First-principles data

compound; symmetry; method; static dielectric constant κ
Bi₂PdO₄; P4/ncc, No. 130; r2SCAN; 18.5